Simulation summary

NiSi3TiZr (Pm) | r2SCAN | a: 3.621 Å | lattice constant b: 3.611 Å | lattice parameter c: 7.182 Å | crystallographic density Dx: 5.153 g/cm^3 | nearest-neighbor distance averaged over all atoms: 2.567 Å | average distance from Ti to its 10 nearest neighbors: 2.590 Å
CuPtSb(110) (Cmce), film 9.8 angstroms in thickness | HSE06 | theoretical Eg: 0.00 eV
AsCuSe2 (Pnma) | HSEsol | theoretical maximum gap around the Fermi energy: 0.847 eV | theoretical ε(lowest unoccupied) − ε(highest occupied): 0.847 eV
Cs3O4Ta (I-42m) | MACE-MPA-0 (machine-learned potential) | lowest optical phonon frequency at Γ (imaginary shown as negative): 30.63 cm⁻¹
C2OSc8(110) (C2/m), film 11.2 angstroms in thickness | HSEsol (remark: doubtful: it includes the strain energy of another functional's geometry) | surface formation energy: 1.51 J m-2
InMgNi2(10-10) (P63/mmc), film 3.7 angstroms in thickness | r2SCAN+rVV10 | E_vac − EF: 4.57 eV
CeO2, (111) film, about 9 Å thick, with Se for the outermost O | HISS | theoretical Eg: 1.38 eV
Ag2Al2Cu(10-11) (R-3m), film 4.9 angstroms in thickness | PET-OMat-S (machine-learned potential) | surface formation energy: 0.89 J m-2
Ti2W3, (0001)-cut slab, ~9 Å slab cut parallel to {111} of the cubic parent structure, with Ge occupying the outermost Ti sites | r2SCAN | E_vac − EF: 5.06 eV
CFLaN2 (P21/m) | PET-MAD-S 1.6 (machine-learned potential) | volume per atom: 13.5 Å^3/atom
Ta3Mo5 (P4/mmm), neutral Ta vacancy (site 2 of 2), 32-atom cell | HSE06 | N(E) within ~0.4 eV of EF: 0.560 states/eV per atom
CaInZn (P31m), Ni(Zn) defect, site fraction 1/9 | HSE06 (remark: doubtful: it includes the strain energy of another functional's geometry) | substitution energy E_sub: 0.47 eV
chalcopyrite cadmium silicon diarsenide | HSE06 (remark: doubtful: it includes the strain energy of another functional's geometry) | formation energy from the elements: -0.21 eV/atom [measured: formation enthalpy = -74.5 kJ/mol]
FeGe3Mn5 (P63/mcm), neutral V(Fe) defect, 36-atom supercell, referenced to the pure elements | r2SCAN | formation energy: 0.14 eV
Br2Cl4Cs2Sn (I4/mmm), O(Cl) defect, site fraction 1/16 | DD-PBE0 | theoretical maximum gap around the Fermi energy: 5.223 eV | theoretical ε(lowest unoccupied) − ε(highest occupied): 5.223 eV | total spin magnetic moment of the cell: 1 μB | largest on-site spin moment: 0.745 μB
BiCu3S4 (Pmn21), Mo(Bi) defect, site fraction 1/4 | PBEsol | substitution energy E_sub: -0.80 eV
SrCaAu2Zn2 (P-3m1), (11-20) surface, 9.0 Å film | r2SCAN | surface formation energy: 0.83 J m-2
4H-SnS2 (P63mc) | rVV10 | a: 3.740 Å | lattice parameter c: 11.73 Å [measured: a = 3.65, c = 11.8 Å (berndtite-4H)]
AlGaIn2Sb4 (Pm), neutral V(Sb) defect (site 5 of 8), 32-atom supercell, referenced to the pure elements | r2SCAN+SOC (remark: doubtful: it includes the strain energy of another functional's geometry) | formation energy: 2.32 eV
RuBiO4 (P21/c) | HSE06 | N(E) within ~0.4 eV of EF: 0.377 states/eV per atom
AuZr8(001) (I4/mmm), film 4.2 angstroms in thickness | HSE06 | E_vac − EF: 3.63 eV
CdH3I3S (P1), 2D sheet, 4L | LDA (remark: doubtful) | electron affinity (EA): 3.74 eV
CdPb3Sn3Te7 (P1) | WC | theoretical maximum gap around the Fermi energy: 0.237 eV | theoretical ε(lowest unoccupied) − ε(highest occupied): 0.237 eV
WO3 (P63/mcm), neutral W vacancy, 24-atom cell | r2SCAN+rVV10 | theoretical maximum gap around the Fermi energy: 0.580 eV | theoretical ε(lowest unoccupied) − ε(highest occupied): 0.580 eV [measured: undoped WO3 (phase not stated): band gap = 2.7 eV (indirect, approximate)]